DFT results

| compound | symmetry | functional | result |
|---|---|---|---|
| Hg₂SiS₄ | I-42m, no. 121 | DFT-HSE06 | computed bandgap energy 2.1 eV |
| ScNi₂Pt₃ | Cmmm, no. 65 | DFT-r2SCAN | V/N 15 Å^3/atom |